Computed values

Formula & Symmetry & Case & Theory & Remark & Result \\
\hline
HfAg & P4/nmm & r2SCAN structure & r2SCAN+SOC & - & (ρ₀λ)_a, constant mean free path 12.2 ×10⁻¹⁶ Ω m²; product of bulk resistivity and electron mean free path for current along c, with constant mean free path 19.6 ×10⁻¹⁶ Ω m²; resistivity × mean free path (constant MFP, based on direction-averaged conductivity) 14.0 ×10⁻¹⁶ Ω m² \\
YPt$_{2}$Si$_{2}$ & No. 129 & r2SCAN-optimized geometry & LAK & - & (ρ₀λ)_a, constant mean free path 10.2 ×10⁻¹⁶ Ω m²; product of bulk resistivity and electron mean free path for current along c, with constant mean free path 19.6 ×10⁻¹⁶ Ω m²; resistivity × mean free path (constant MFP, based on direction-averaged conductivity) 12.2 ×10⁻¹⁶ Ω m² \\
hcp Ca & P63/mmc & r2SCAN structure & LAK & - & (ρ₀λ)_a, constant mean free path 16.6 ×10⁻¹⁶ Ω m²; product of bulk resistivity and electron mean free path for current along c, with constant mean free path 14.1 ×10⁻¹⁶ Ω m²; resistivity × mean free path (constant MFP, based on direction-averaged conductivity) 15.7 ×10⁻¹⁶ Ω m² \\
tetragonal WSi$_{2}$ & - & - & HSE & not checked against measurements & (ρ₀λ)_a, constant mean free path 58.8 ×10⁻¹⁶ Ω m²; product of bulk resistivity and electron mean free path for current along c, with constant mean free path 52.0 ×10⁻¹⁶ Ω m²; directionally averaged resistivity–mean free path product, constant-λ approximation 56.3 ×10⁻¹⁶ Ω m² \\
La$_{3}$Sn$_{7}$ & No. 65 & geometry optimized at the r²SCAN level, axis convention a < c < b & r²SCAN & - & (ρ₀λ)_a, constant mean free path 20.0 ×10⁻¹⁶ Ω m²; ρλ along the b axis at constant λ 31.7 ×10⁻¹⁶ Ω m²; product of bulk resistivity and electron mean free path for current along c, with constant mean free path 23.7 ×10⁻¹⁶ Ω m²; resistivity × mean free path (constant MFP, based on direction-averaged conductivity) 24.2 ×10⁻¹⁶ Ω m² \\
Ti$_{2}$AlN MAX phase & - & - & GGA-PBEsol & not checked against measurements & (ρ₀λ)_a, constant mean free path 14.3 ×10⁻¹⁶ Ω m²; product of bulk resistivity and electron mean free path for current along c, with constant mean free path 13.9 ×10⁻¹⁶ Ω m²; directionally averaged resistivity–mean free path product, constant-λ approximation 14.2 ×10⁻¹⁶ Ω m² \\
SrHgPb & No. 186 & r2SCAN-optimized geometry & HSE & - & (ρ₀λ)_a, constant mean free path 87.7 ×10⁻¹⁶ Ω m²; product of bulk resistivity and electron mean free path for current along c, with constant mean free path 109 ×10⁻¹⁶ Ω m²; resistivity × mean free path (constant MFP, based on direction-averaged conductivity) 93.7 ×10⁻¹⁶ Ω m² \\
La$_{3}$Ge$_{3}$Cl$_{2}$ & No. 12 & structure optimized with r2SCAN, axes chosen so that a > c > b & r²SCAN & without dispersion, so weakly bound layers or chains may lie too far apart & resistivity × mean free path (constant MFP, based on direction-averaged conductivity) 52.3 ×10⁻¹⁶ Ω m² \\